First-principles data

Hf2Ga3 in Fdd2
functional: PBE
computed band gap: 0.00 eV

V2O5 in I41
functional: HSE06
computed band gap: 4.41 eV
experiment: V2O5 (orthorhombic, Pmmn): optical gap 2.2 eV (single crystal, optical absorption edge)

CsRbSe in P4/nmm
functional: HSE06
computed band gap: 2.70 eV

dysprosium metaborate in P1
functional: HSE06
remark: 4f levels left out
computed band gap: 7.04 eV

RbScSe2 in C2/c
functional: HSE06
computed band gap: 3.16 eV

Ca5SnBr6 in C2/m
functional: HSE06
computed band gap: 1.85 eV

TlInTeSe in Fmmm
functional: HSE06
computed band gap: 0.89 eV

Ga(OH)3 in R3c
functional: r2SCAN+rVV10
computed band gap: 4.76 eV

tin(II) chloride phosphate in Ama2
functional: HSE06
computed band gap: 3.51 eV

ordered HgI0.5Cl0.5 in P3m1
functional: HSE06
computed band gap: 1.99 eV

Hf3Ni2 in P4/mbm
functional: r2SCAN
computed band gap: 0.00 eV

Sr2NiIrO6 in I4/m
functional: r2SCAN+U
computed band gap: 0.73 eV